{"formula": "tetragonal Pb4SnSeTe4", "sg": "P4mm", "xc": "rev-vdW-DF2", "remark": "doubtful", "density of states within about 0.2 eV of the Fermi level [states/eV per atom]": 0.463}
{"formula": "rhombohedral ReSTe", "sg": "R3m", "case": "+2% biaxial strain parallel to (0001)", "xc": "r2SCAN+rVV10", "density of states within about 0.2 eV of the Fermi level [states/eV per atom]": 0.874, "mean Fermi velocity [10⁵ m/s]": 2.589}
{"formula": "InBPAs", "sg": "P-4m2", "xc": "r2SCAN+SOC", "remark": "doubtful", "density of states within about 0.2 eV of the Fermi level [states/eV per atom]": 0.051}
{"formula": "orthorhombic HfZrSi4", "sg": "Amm2", "case": "same cell size and shape as HfTiSi4", "xc": "GGA-PBEsol", "density of states within about 0.2 eV of the Fermi level [states/eV per atom]": 0.194}
{"formula": "trigonal Zn2Mn2SeTe3", "sg": "P3m1", "case": "same cell size and shape as Cd2Mn2SeTe3", "xc": "GGA-PBE", "density of states within about 0.2 eV of the Fermi level [states/eV per atom]": 0.289, "spin polarisation near the Fermi level [%]": -15.95, "largest spin moment on one atom [μB]": 4.290}
{"formula": "ZrHfCN", "sg": "R3m", "xc": "r²SCAN", "density of states within about 0.2 eV of the Fermi level [states/eV per atom]": 0.223, "mean Fermi velocity [10⁵ m/s]": 8.963}
{"formula": "trigonal GaBAsSb", "sg": "P3m1", "xc": "GGA-PBE", "density of states within about 0.2 eV of the Fermi level [states/eV per atom]": 0.396, "mean Fermi velocity [10⁵ m/s]": 8.523}
{"formula": "orthorhombic MnWC2", "sg": "Amm2", "xc": "PW91", "density of states within about 0.2 eV of the Fermi level [states/eV per atom]": 0.442, "mean Fermi velocity [10⁵ m/s]": 3.892}
{"formula": "orthorhombic TiNbSi2", "sg": "Cmmm", "case": "ε_biax = +2.4% in the (001) plane, all other strains zero", "xc": "PBE+SOC", "density of states within about 0.2 eV of the Fermi level [states/eV per atom]": 0.534}
{"formula": "orthorhombic NiAuSn8", "sg": "C222", "xc": "DFT-LDA", "density of states within about 0.2 eV of the Fermi level [states/eV per atom]": 0.396}
{"formula": "ZrV2IrSi4", "sg": "Pm", "xc": "GGA-PBE", "density of states within about 0.2 eV of the Fermi level [states/eV per atom]": 0.547}
{"formula": "monoclinic Ni3Cu3Sn2", "sg": "Pm", "case": "at a pressure of 9 GPa", "xc": "GGA-PBE", "density of states within about 0.2 eV of the Fermi level [states/eV per atom]": 0.478}
{"formula": "monoclinic In4PO4I", "sg": "C2/m", "xc": "r²SCAN", "density of states within about 0.2 eV of the Fermi level [states/eV per atom]": 0.260}
{"formula": "monoclinic W3Ag", "sg": "P2/m", "case": "-0.5% biaxial strain parallel to (001)", "xc": "GGA-PBE", "density of states within about 0.2 eV of the Fermi level [states/eV per atom]": 0.644, "energy relative to the unstrained cell [meV/atom]": 0.824, "mean in-plane stress, positive in tension [GPa]": -1.590}
{"formula": "trigonal CrNiSe2", "sg": "P-3m1", "xc": "GGA-PBE", "density of states within about 0.2 eV of the Fermi level [states/eV per atom]": 0.590, "spin polarisation near the Fermi level [%]": 52.84, "largest spin moment on one atom [μB]": 2.763}
{"formula": "cubic La2TiMnS6", "sg": "Fm-3m", "xc": "GGA-PBE", "density of states within about 0.2 eV of the Fermi level [states/eV per atom]": 0.351, "spin polarisation near the Fermi level [%]": -8.26, "largest spin moment on one atom [μB]": 3.246}
{"formula": "NbMoCo6", "sg": "P-6m2", "xc": "r²SCAN", "remark": "doubtful", "density of states within about 0.2 eV of the Fermi level [states/eV per atom]": 0.674, "spin polarisation near the Fermi level [%]": -19.67, "largest spin moment on one atom [μB]": 0.967}
{"formula": "trigonal MoWN2", "sg": "P-3m1", "xc": "DFT-LDA", "density of states within about 0.2 eV of the Fermi level [states/eV per atom]": 0.452, "mean Fermi velocity [10⁵ m/s]": 7.188}
{"formula": "Pt2SSe3", "sg": "P3m1", "case": "+2.4% uniaxial strain along [11-20]", "xc": "GGA-PBE", "remark": "doubtful", "density of states within about 0.2 eV of the Fermi level [states/eV per atom]": 0.214}
{"formula": "Nb2MoWS8", "case": "atomically thin sheet, under an in-plane biaxial strain of +1%", "xc": "DFT-LDA", "density of states within about 0.2 eV of the Fermi level [states/eV per atom]": 0.361}
{"formula": "α-MoSi2", "sg": "I4/mmm", "case": "at a pressure of 3 GPa", "xc": "GGA-PBE", "density of states within about 0.2 eV of the Fermi level [states/eV per atom]": 0.084}
{"formula": "tetragonal Sn2BiTaO6", "sg": "P4/mmm", "case": "same cell size and shape as Pb2BiTaO6", "xc": "GGA-PBE", "density of states within about 0.2 eV of the Fermi level [states/eV per atom]": 0.234}
{"formula": "orthorhombic Ti3VSi2Ge2", "sg": "Pmmm", "case": "at a pressure of 4 GPa", "xc": "AM05", "density of states within about 0.2 eV of the Fermi level [states/eV per atom]": 0.664}
{"formula": "tetragonal WMoAgAl5", "sg": "P4/mmm", "case": "+3.6% biaxial strain parallel to (100)", "xc": "optB88-vdW", "density of states within about 0.2 eV of the Fermi level [states/eV per atom]": 0.249, "energy relative to the unstrained cell [meV/atom]": 23.50, "mean in-plane stress, positive in tension [GPa]": 6.203}